Calculated properties

r²SCAN+D3(BJ) run on ordered NbTe₀.₂₅Se₀.₇₅S (Pm, no. 6) (remark: doubtful: it includes the strain energy of another functional's geometry) finished: enthalpy of formation = -1.06 eV per atom
r2SCAN run on Al₅AuRu₄ (P4/mmm, no. 123) finished: enthalpy of formation = -0.70 eV per atom
r²SCAN+SOC run on Ti3Ir2Ge3 (P-62m) finished: enthalpy of formation = -0.68 eV per atom
r2SCAN run on Li2HfZr3N6 (Cm) finished: enthalpy of formation = -1.74 eV per atom
SevenNet-l3i5 (machine-learned potential) run on SiBi₃O₇ (C222₁, no. 20) finished: enthalpy of formation = -1.46 eV per atom
TPSS run on IrW₃Ta₄ (Pmmm, no. 47) finished: enthalpy of formation = -0.23 eV per atom
TM run on NiLaSi₂ (R-3m, no. 166) (remark: doubtful: it includes the strain energy of another functional's geometry) finished: enthalpy of formation = -0.86 eV per atom
r2SCAN run on ordered Ba₀.₅Sr₀.₅SO₄ (P-3m1, no. 164) finished: enthalpy of formation = -2.38 eV per atom
LDA run on ordered Mg₀.₅Cd₂.₅Ga (Amm2, no. 38) (remark: doubtful: it includes the strain energy of another functional's geometry) finished: enthalpy of formation = 0.02 eV per atom
PBEsol run on ordered Ga₂Te₂.₅Se₀.₅ (P1, no. 1) finished: enthalpy of formation = -0.32 eV per atom
OFR2 run on HfZn3AlGa2 (C2/m) finished: enthalpy of formation = -0.18 eV per atom
PBEsol run on La2IrRhB2N2 (P-4m2) finished: enthalpy of formation = -1.18 eV per atom
PET-OMat-S (machine-learned potential) run on WSiC₂ (R3m, no. 160) finished: enthalpy of formation = 0.27 eV per atom
PET-OMat-S (machine-learned potential) run on Mn3CoSi (P213) finished: enthalpy of formation = -0.30 eV per atom
r²SCAN+rVV10 run on Ag₄ScY (P4/mmm, no. 123) finished: enthalpy of formation = -0.30 eV per atom
r2SCAN run on Be2SnSiSb2As2 (P1) finished: enthalpy of formation = -0.10 eV per atom
PET-OMat-S (machine-learned potential) run on Ga₅Co₆Hf (Cmmm, no. 65) finished: enthalpy of formation = -0.33 eV per atom
r2SCAN run on Ir6SnGe2B6 (Fmmm) finished: enthalpy of formation = -0.09 eV per atom
PET-OMat-S (machine-learned potential) run on PbMgS₂ (R-3m, no. 166) finished: enthalpy of formation = -0.94 eV per atom
MACE-MPA-0 (machine-learned potential) run on Ti5SiO12 (P1) finished: enthalpy of formation = -3.13 eV per atom
PET-OMat-S (machine-learned potential) run on Rh₃Ru (I4/mmm, no. 139) finished: enthalpy of formation = 0.03 eV per atom
N12 run on Tl₅LaTe₄ (C2/m, no. 12) (remark: doubtful: it includes the strain energy of another functional's geometry) finished: enthalpy of formation = -0.53 eV per atom
r²SCAN+rVV10 run on Sb₂TeSe₂ (C2/m, no. 12) (remark: doubtful: it includes the strain energy of another functional's geometry) finished: enthalpy of formation = -0.24 eV per atom
r2SCAN run on ordered Sn₀.₂₅Ge₀.₅Si₀.₂₅S₂ (P2, no. 3) finished: enthalpy of formation = -0.51 eV per atom
r2SCAN run on Ru3IrS8 (R-3) finished: enthalpy of formation = -0.65 eV per atom
HSE06 run on InK₄Br₅ (I4/m, no. 87) finished: enthalpy of formation = -1.69 eV per atom
WC run on BiAu₃Na₂RbSb (R3m, no. 160) (remark: doubtful: it includes the strain energy of another functional's geometry) finished: enthalpy of formation = -0.34 eV per atom
revTPSS run on A15 trichromium silicide (remark: doubtful: it includes the strain energy of another functional's geometry) finished: enthalpy of formation = -0.39 eV per atom; vs measured: formation enthalpy -138.1 kJ/mol (A15)
r²SCAN+D3(BJ)-ATM run on AlAu₅Mg₄ (P4/mmm, no. 123) (remark: doubtful: it includes the strain energy of another functional's geometry) finished: enthalpy of formation = -0.56 eV per atom
r2SCAN run on Ru₃V₂Zr (P4/mmm, no. 123) finished: enthalpy of formation = -0.40 eV per atom
PBEsol run on Ta₃Zr₂C₅ (R-3m, no. 166) finished: enthalpy of formation = -0.83 eV per atom
GAM run on BiGaSn₃In₃ (Pmm2, no. 25) (remark: doubtful: it includes the strain energy of another functional's geometry) finished: enthalpy of formation = 0.01 eV per atom